First-principles data

the reaction Ir(C2H4)2(acac)* + H* → Ir(C2H4)2* + Hacac* on Ir(211) (Hacac: acetylacetone (enol), acac: acetylacetonate) was studied in RPBE//rev-vdW-DF2 (remark: this method puts whole depositions too far uphill), where its ΔE_rxn (species adsorbed separately) equals -1.84 eV.